Calculations on MnSb2 [Pa-3] with CHGNet 0.3.0 (machine-learned potential) yield a volume of 22.3 Å³ per atom. With DFT-LDA, we obtain for ordered Sn1.5Si0.5S3 [R3] a volume of 22.2 Å³ per atom. Calculations on TiCoAl4 [Amm2] with r2SCAN meta-GGA yield a volume of 14.3 Å³ per atom. Calculations on SnSiTe3 [P-31m] with r2SCAN+rVV10 yield a volume of 31.6 Å³ per atom. Calculations on Ba4AgGe [C2/c] with DFT (PBEsol) yield a volume of 40.5 Å³ per atom. Calculations on BaBi3 [C2/m] with r2SCAN meta-GGA yield a volume of 38.3 Å³ per atom. With rigid-ion Morse (force field), we obtain for ordered Sr0.75Ca0.25ZrO3 [Pm] a volume of 13.8 Å³ per atom. With r2SCAN meta-GGA, we obtain for Ba2Nb2O7 [C2/m] a volume of 20.4 Å³ per atom. With PET-OMat-S (machine-learned potential), we obtain for Rh5Sn [C2/m] a volume of 15.0 Å³ per atom. Calculations on Sr4Sb2O [I4mm] with r2SCAN meta-GGA yield a volume of 30.8 Å³ per atom. With r2SCAN meta-GGA, we obtain for K2BeO2 [P21/c] a volume of 15.9 Å³ per atom. With DFT (PBEsol), we obtain for ScNi2Ge3 [I4/mmm] a volume of 15.3 Å³ per atom.